r2SCAN+rVV10 gives AlEt3 adsorbed on a free monolayer of WSe2 (molecularly adsorbed at 0.66 per nm²) a closest bonding distance of adsorbate Al to surface Se of 3.10 angstrom.